Simulation summary

crystal, case, method, remark, result
SiO2 on the {0001} faces of 4H-SiC, C atom (bonded to 1 F at 1.42 Å and 3 Si at 1.87 to 1.89 Å; bonded to the added F; 0.9 Å into the 4H-SiC from the interface at the C face (000-1) of 4H-SiC) at a C dangling bond (backed by three Si) with added F (charge 0; 0.2 Å into the 4H-SiC from the interface at the C face (000-1) of 4H-SiC) in a stack, HSE06 ΔSCF, atoms' shifts narrowly missed their lab check; one small model of the interface, C 1s BE shift vs. the same atom without the defect 1.98 eV
"Si(100)-(2×1), with one OH and one H on each dimer, and every OH on the same side of the row", "C atom (in a molecule with no bond to the surface; bonded to H, C and N; one of 2 alike) of intact adsorbed 1,3-dimethylimidazol-2-ylidene, coverage 0.85 per nm²", PBEsol ΔSCF on r²SCAN+rVV10 geometries, "not checked against measurements; the surface is metastable, as it has a lower form; at best metastable, as a reacted form is lower", "core-level C 1s binding-energy shift (relative to C bonded to H, C and N in gaseous IMe) 0.31 eV"
amorphous SiO2 with 2.1 OSiMe3 and 2.1 OH per nm², "C atom (in C2H4O; bonded to 3 H and C) of reacted MeCHO (turned into C3H7O (with CH3 from the slab, on Si)), coverage 0.69 per nm²", HSE06 ΔSCF on r²SCAN+rVV10 geometries, "not checked against measurements; one small patch, and a learned potential made the glass; the surface is metastable, as it has a lower form; other products may be lower", core-level C 1s binding-energy shift (relative to C bonded to 3 H and C in gaseous MeCHO) -1.72 eV
clean Cu(111) surface, "C atom (in C4CoO4; bonded to O and Co; one of 2 alike) of reacted Co2(CO)8 (split into 2 × C4CoO4 (on Cu)), adsorbed at an areal density of 1.14/nm²", PBEsol ΔSCF on r²SCAN+rVV10 geometries, not checked against measurements; other products may be lower, "core-level C 1s binding-energy shift (relative to C bonded to O and Co in gaseous Co2(CO)8, a mean over 6 such atoms, after adding the adsorbate-free surface's work function) -2.16 eV"
clean W(110) surface, "C atom (in C4H10AlO; bonded to H, O and 2 C) of the adsorbed product of the step AlMe2(OiPr) → AlMe(OiPr)* + Me*, adsorbed at an areal density of 0.88/nm²", RPBE ΔSCF on r²SCAN+rVV10 geometries, not checked against measurements; the product may have lower forms, "core-level C 1s binding-energy shift (relative to C bonded to H, O and 2 C in gaseous AlMe2(OiPr), after adding the adsorbate-free surface's work function) -0.86 eV"
"OH-terminated m-HfO2(-111) (terminal OH: 2.3 nm⁻², bridging OH: 2.3 nm⁻²)", "C atom (in C5H7O2; bonded to O and 2 C; one of 2 alike) of reacted acetylacetone (enol) (split into C5H7O2 (on Hf) and H (on O)), adsorbed at an areal density of 0.76/nm²", r²SCAN ΔSCF on r²SCAN+rVV10 geometries, "not checked against measurements; other products may be lower; less sure, as electrons probably drifted into a level that the hole pulls down", "core-level C 1s binding-energy shift relative to C bonded to O and 2 C in gaseous Hacac, C-O 1.25 Å, C-C 1.43 to 1.50 Å -0.62 eV; final-state (screening) part of the C 1s shift (relative to C bonded to O and 2 C in gaseous Hacac, C-O 1.25 Å, C-C 1.43 to 1.50 Å) -1.42 eV"
hydroxylated m-ZrO2(-111) at a bridging OH coverage of 4.5 nm⁻², "C atom (in C4H12N2Zr; bonded to 3 H and N; one of 4 alike) of the adsorbed product of the step O-H* + O-Zr(NMe2)3* → (O)2Zr(NMe2)2* + HNMe2 (earlier: Zr(NMe2)4 binds at O-H and loses NMe2 as HNMe2), adsorbed at an areal density of 0.75/nm²", r²SCAN ΔSCF on r²SCAN+rVV10 geometries, not checked against measurements; the product may have lower forms, "C 1s CLS relative to gas-phase Zr(NMe2)4 reference (C bonded to 3 H and N, mean over 8 atoms) -0.80 eV; initial-state part of the C 1s shift (relative to C bonded to 3 H and N in gaseous Zr(NMe2)4, a mean over 8 such atoms) 0.11 eV; ΔEFS(C 1s) relative to C bonded to 3 H and N in gaseous Zr(NMe2)4, averaged over 8 such atoms -0.91 eV"
GaN(10-10) (clean surface), "C atom (in C4H13N2Si; bonded to 3 H and N; C-N 1.49 Å; one of 2 alike) of reacted SiH(NMe2)3 (split into C4H13N2Si (on Ga and N) and C2H6N (on Ga)), adsorbed at an areal density of 1.01/nm²", HSE06 ΔSCF on r²SCAN+rVV10 geometries, not checked against measurements; other products may be lower, C 1s core-level shift relative to C bonded to 3 H and N in gas-phase SiH(NMe2)3 -0.09 eV
adsorbate-free β-Si3N4(0001), "C atom (bonded to 3 C) of intact adsorbed Pt(MeCp)Me3, adsorbed at an areal density of 0.67/nm²", r²SCAN ΔSCF on r²SCAN+rVV10 geometries, "not checked against measurements; the surface is metastable, as it has a lower form; partly dissociated, with a bond stretched by over 18%; at best metastable, as a reacted form is lower", core-level C 1s binding-energy shift (relative to C bonded to 3 C and Pt in gaseous Pt(MeCp)Me3) 0.08 eV; initial-state part of the C 1s shift (relative to C bonded to 3 C and Pt in gaseous Pt(MeCp)Me3) 1.01 eV; final-state (screening) part of the C 1s shift (relative to C bonded to 3 C and Pt in gaseous Pt(MeCp)Me3) -0.93 eV
"clean, dimerized Si0.5Ge0.5(100) with p(2x2) dimer buckling", "C atom (bonded to H, 2 C and Ru; one of 8 alike) of intact adsorbed RuCp2, adsorbed at an areal density of 0.82/nm²", r²SCAN ΔSCF on r²SCAN+rVV10 geometries, "not checked against measurements; one random arrangement of the alloy; partly dissociated, with a bond stretched by over 18%; less sure, as electrons probably drifted into a level that the hole pulls down", "core-level C 1s binding-energy shift (relative to C bonded to H, 2 C and Ru in gaseous RuCp2) -0.01 eV; final-state (screening) part of the C 1s shift (relative to C bonded to H, 2 C and Ru in gaseous RuCp2) -1.80 eV"
"(2×2)-O/Ru(0001) (0.25 ML, hcp hollow)", "C atom (bonded to 2 H, N and C; C-N 1.49 Å, C-C 1.52 Å; one of 2 alike) of intact adsorbed SiH2(NEt2)2, adsorbed at an areal density of 0.57/nm²", PBEsol ΔSCF on r²SCAN+rVV10 geometries, "not checked against measurements; partly dissociated, with a bond stretched by over 18%; at best metastable, as a reacted form is lower; a bond of the surface opens", "core-level C 1s binding-energy shift (relative to C bonded to 2 H, N and C in gaseous SiH2(NEt2)2, after adding the adsorbate-free surface's work function) -0.09 eV"
clean Pd(111) surface, "C atom (in C2H6Al; bonded to 3 H and Al, and to Pd of the surface) of the adsorbed product of the step AlMe3 → AlMe2* + Me*, adsorbed at an areal density of 0.95/nm²", RPBE ΔSCF on r²SCAN+rVV10 geometries, not checked against measurements; the product may have lower forms, "C 1s CLS (reference: C bonded to 3 H and Al in TMAl gas, WF of the adsorbate-free surface added) -0.92 eV"
hydroxyl-covered wurtzite-type ZnO(0001) bearing 5.6 bridge-bonded OH groups per square nanometer, "C atom (in C9H21O3Ti; bonded to H, O and 2 C; C-O 1.41 Å, C-C 1.52 Å; one of 2 alike) of the adsorbed product of the step O-H* + Ti(OiPr)4 → O-Ti(OiPr)3* + iPrOH, adsorbed at an areal density of 0.92/nm²", HSE06 ΔSCF on r²SCAN+rVV10 geometries, not checked against measurements; the slab has an unscreened polarization field; the product may have lower forms, "core-level C 1s binding-energy shift (relative to C bonded to H, O and 2 C in gaseous Ti(OiPr)4) -2.76 eV"
"bare θ-TaN(0001), ending in Ta", "C atom (in CH3O; bonded to 3 H and O) of reacted MeOH (split into CH3O (on Ta) and H (on Ta)), adsorbed at an areal density of 1.12/nm²", PBEsol ΔSCF on r²SCAN+rVV10 geometries, "not checked against measurements; the surface is metastable, as it has a lower form; other products may be lower", "core-level C 1s binding-energy shift (relative to C bonded to 3 H and O in gaseous MeOH, after adding the adsorbate-free surface's work function) -0.95 eV"
hydroxyl-terminated beta-Ga2O3 (010) surface carrying 5.8 OH/nm² at terminal sites and 5.8 OH/nm² at bridging sites, "C atom (in C4H10Ga; bonded to 2 H, C and Ga; C-C 1.53 Å, C-Ga 1.99 Å) of the adsorbed product of the step O-H* + GaEt3 → O-GaEt2* + C2H6, adsorbed at an areal density of 0.73/nm²", HSE06 ΔSCF on r²SCAN+rVV10 geometries, not checked against measurements; the product may have lower forms, "core-level C 1s binding-energy shift relative to C bonded to 2 H, C and Ga in gaseous GaEt3 -0.44 eV"
"hydroxylated α-Al2O3(0001), with 15.3 bridging OH per nm²", "C atom (in a molecule with no bond to the surface; bonded to 3 C and Hf; one of 2 alike) of intact adsorbed Hf(MeCp)2Me(OMe), coverage 0.73 per nm²", HSE06 ΔSCF on r²SCAN+rVV10 geometries, not checked against measurements, core-level C 1s binding-energy shift (relative to C bonded to 3 C and Hf in gaseous Hf(MeCp)2Me(OMe)) -0.86 eV
amorphous InGaZnO4 with 6.9 OH per nm², "C atom (in C6H16HfN2; bonded to 3 H and C; 2.7 Å above the adsorbate-free surface's top heavy atom) of the adsorbed product of the step O-H* + O-Hf(NEtMe)3* → (O)2Hf(NEtMe)2* + HNEtMe (earlier: Hf(NEtMe)4 binds at O-H and loses NEtMe as HNEtMe), coverage 0.86 per nm²", r²SCAN ΔSCF on r²SCAN+rVV10 geometries, "not checked against measurements; one small patch, and a learned potential made the glass; the surface is metastable, as it has a lower form; the product may have lower forms", C 1s XPS chemical shift with respect to C bonded to 3 H and one C in gaseous tetrakis(ethylmethylamido)hafnium 0.24 eV; initial-state C 1s CLS vs. C bonded to 3 H and C in gas-phase Hf(NEtMe)4 0.97 eV; final-state part of the C 1s binding-energy shift vs. C bonded to 3 H and C in gas-phase Hf(NEtMe)4 -0.73 eV
pristine (101) facet of anatase TiO2, "C atom (bonded to 3 H and N; one of 4 alike) of intact adsorbed SiMe2(NMe2)2, adsorbed at an areal density of 0.86/nm²", HSE06 ΔSCF on r²SCAN+rVV10 geometries, not checked against measurements, C 1s binding energy shift relative to C bonded to 3 H and one N in gas-phase SiMe2(NMe2)2 -0.16 eV
"non-crystalline Si2N2O with 1.7 NH2, 3.4 OH and 3.4 NH terminations per nm²", "C atom (bonded to 3 H and Al; one of 2 alike) of intact adsorbed AlMe2Cl, adsorbed at an areal density of 0.85/nm²", HSE06 ΔSCF on r²SCAN+rVV10 geometries, "not checked against measurements; one small patch, and a learned potential made the glass; the surface is metastable, as it has a lower form", C 1s core-level shift with respect to C bound to 3 H and Al in gaseous dimethylaluminum chloride -1.96 eV
bare 4H-SiC(11-20), "C atom (in C2H5O; bonded to 2 H, O and C) of reacted EtOH (split into C2H5O (on Si) and H (on C)), coverage 0.93 per nm²", HSE06 ΔSCF on r²SCAN+rVV10 geometries, not checked against measurements; other products may be lower, "ΔEB(C 1s) relative to gas-phase ethanol (C bonded to 2 H, O and C) -1.25 eV"
"hydroxylated hexagonal La2O3(0001), with 10.0 OH per nm²", "C atom (in C9H24N3Zr; bonded to 2 H, N and C; one of 3 alike) of the adsorbed product of the step O-H* + Zr(NEtMe)4 → O-Zr(NEtMe)3* + HNEtMe, coverage 0.83 per nm²", PBEsol ΔSCF on r²SCAN+rVV10 geometries, "not checked against measurements; one of several forms of this termination; the surface is metastable, as it has a lower form; the product may have lower forms; a little less sure, as it converged slowly", "C 1s binding energy shift relative to the C bonded to 2 H, N and C in Zr(NEtMe)4 vapor -1.40 eV"
aluminum arsenide, "vacancy-carbon pair (Vac_As–C_As), charge +2, atom: C with 4 Al at 1.95 to 2.05 Å, part of the defect", HSE06 ΔSCF on r²SCAN geometries, such values missed their lab check; one k-point can split like atoms by about 0.3 eV, C 1s core-level binding energy shift relative to substitutional C on the As site in charge state -1 1.00 eV
clean Co(0001) surface, "C atom (in CH3; bonded to 3 H, and to 3 Co of the surface) of the adsorbed product of the step GaMe3 → GaMe2* + Me*, adsorbed at an areal density of 1.19/nm²", RPBE ΔSCF on r²SCAN+rVV10 geometries, not checked against measurements; the product may have lower forms, work-function-corrected C 1s BE shift (adsorbate-free surface Φ added) relative to C coordinated to 3 H and one Ga in trimethylgallium (TMG) vapor -0.89 eV
TiN(100) (clean surface), "C atom (bonded to 3 H and C; 4.3 Å above the adsorbate-free surface's top heavy atom) of intact adsorbed tBuCOOH, adsorbed at an areal density of 0.86/nm²", PBEsol ΔSCF on r²SCAN+rVV10 geometries, "not checked against measurements; at best metastable, as a reacted form is lower; the hole is probably overscreened in this small cell; a charge-transfer final state, so the main line may lie higher", "core-level C 1s binding-energy shift (relative to C bonded to 3 H and C in gaseous tBuCOOH, a mean over 3 such atoms, after adding the adsorbate-free surface's work function) -1.76 eV"
"bare NiSi(010), in the setting Pnma, whose b is the shortest axis", "C atom (in C2H6Pt; bonded to 3 H and Pt, and to Ni of the surface) of reacted Pt(MeCp)Me3 (split into C2H6Pt (on Ni and Si), C6H7 (on Ni and Si) and CH3 (on Si)), coverage 0.89 per nm²", RPBE ΔSCF on r²SCAN+rVV10 geometries, "not checked against measurements; the thin slab distorts; the surface is metastable, as it has a lower form; other products may be lower", "C 1s BE shift (adsorbate-free surface WF added, ref. C bonded to 3 H and Pt in MeCpPtMe3 gas) -1.26 eV"